First-principles data

hafnon (hafnium silicate), F–vacancy complex (F_O–V_Hf), charge -3, Cs symmetry, local vibrational mode: the only one, mainly a stretch of Si-F, in a phonon gap
functional: RPBE at r2SCAN's lattice
remark: its lab check passed, but had no case like this
harmonic frequency: 812 cm⁻¹

SiF2 adsorbed on α-quartz SiO2(0001) with 9.7 geminal silanols per nm², coverage 0.70 per nm², intact
functional: rev-vdW-DF2//r2SCAN+rVV10
remark: the same calculation in r2SCAN+rVV10 missed its lab check
adsorbate binding energy E_b (more negative = stronger binding): -0.54 eV

the gas-phase dissociative ionization e⁻ + Si(O)MeF → SiOF + CH3⁺ + 2 e⁻
functional: CCSD(T)//ωB97X-D3(BJ)
remark: not checked against measurements
0 K thermochemical threshold energy: 13.58 eV

amorphous oxide with a metal composition of In:Ga:Zn = 3:1:1, In atom (bonded to 5 O; 3.90 Å from the defect) at interstitial H (charge -1; as H on metal; nearest metals In at 1.8 Å, Ga at 1.9 Å, In at 2.8 Å, In at 3.0 Å and In at 3.2 Å)
functional: r2SCAN meta-GGA
remark: not checked against measurements; a learned potential made the glass; usually not the lowest form at this charge; without the cell's charged background, about 0.2 eV higher per unit of positive charge; with the core hole its sign may differ
initial-state In 1s binding energy relative to the average for indium in the defect-free film: 0.20 eV
In 1s BE shift (initial state only, same atom, defective minus pristine): -0.24 eV